Calculated properties

r2SCAN+rVV10 gives LiBr(100) [Fm-3m] grown on Rh2O3(100) [Pbcn] an ideal work of separation of 1.67 J m-2, a shortest nearest-neighbour distance across the interface of 1.90 Å and an interface dipole potential of -0.525 eV.